HSE06 ΔSCF on r²SCAN+rVV10 geometries predicts that a surface Al atom (bonded to 6 O; 0.7 Å below the adsorbate-free surface's top heavy atom) beside the adsorbed product of the step SiMe2(NMe2)2 → SiMe2(NMe2)* + NMe2* on bare α-Al2O3(0001) (coverage 0.73 per nm²) (remark: its lab check passed, but had no case like this; its calibration, in a metal, may not carry over; the product may have lower forms) has a core-level Al 2p3/2 binding energy (from the vacuum level of the adsorbate-free surface, calibrated to one measured line) of 78.77 eV.